| Crystal | Space group | Method | Bulk modulus K [GPa] |
|---|---|---|---|
| LuGe<sub>2</sub> | Cmcm | DFT-r2SCAN | 81 |
| GaNi<sub>3</sub>Ta<sub>2</sub> | P6<sub>3</sub>/mmc | DFT-r2SCAN | 220 |